Calculated properties

Crystal & Symmetry & System & Method & Longest Ti–neighbour distance in the first coordination sphere [angstrom] & Relative change in the (001) interplanar spacing [%] \\
\hline
Ni4Ti3Ge4 & #71 & -0.5% (001) biaxial strain & DFT (r2SCAN) & 2.766 & 0.335 \\